First-principles data

At the HSE06 level, CaPdAs2(001) surface (Cmcm) (4.6 Å thick film) (remark: doubtful: it includes the strain energy of another functional's geometry) shows a surface energy of 0.55 J/m2.
According to PBEsol, Pb3Zn2S2Te3(010) surface (Cm) (4.1 Å thick film) has an electron affinity (EA) of 3.53 eV.
According to PBEsol, a (100) slab of Ti2NbC (~10 Å thick, indexed on the ordered crystal's axes, outermost Ti replaced by Hf) has an avg. NN distance rNN of 2.231 Å, a thickness excluding van der Waals radii of 8.705 Å and a distance from a substituted site to the nearest host atom in the film of 2.186 Å.
At the HSE06 level, CsKPdH4(100) surface (I-4m2) (12.1 Å thick film) shows a slab thickness between the outermost nuclei of 10.88 Å and a minimum interatomic distance of 1.628 Å.
At the WC level, a neutral H interstitial in CsC2O2 (C2/m) (40-atom cell) (remark: doubtful) shows a calculated largest gap near EF of 1.375 eV.
According to HSE06, the (10-10) surface of CaY2Ag6 (P6/mmm) (7.0 Å film) (remark: doubtful: it includes the strain energy of another functional's geometry) has a surface energy of 0.94 J/m2.
At the HSE06 level, B19 TiPt shows an electronic density of states near the Fermi level (within about 0.4 eV) of 0.591 states/eV per atom.
At the HSE06 level, a (100) slab of Mn2AlSi (thickness ≈ 8 Å, indices referred to the ordered cell) shows a magnetic moment per atom of 1.54 μ_B/atom.
At the HLE16 level, the Pb_Al defect in AgAlSiS4 (I-4) (substitution level 1/5) shows a net spin magnetization integrated over the cell of 0.996 Bohr magnetons and a max. atomic spin moment ms of 0.148 Bohr magnetons.
According to r2SCAN+rVV10, O1-NiO2 (P-3m1) has a median optical transition energy of 2.859 eV.
According to MACE-MPA-0 (machine-learned potential), Hf3Ti3CoSb2 (P-62m) has a GH of 52.85 GPa, a Young's modulus (Voigt–Reuss–Hill average) of 139.6 GPa, an elastic constant C11 of 199.3 GPa, an elastic constant C12 of 107.6 GPa, an elastic constant C13 of 102.0 GPa and an elastic constant C33 of 155.3 GPa.
According to r2SCAN, Sc2Zr2BiAs (I4mm) has a unit-cell edge length a of 4.094 Å and a cell length c of 15.79 Å.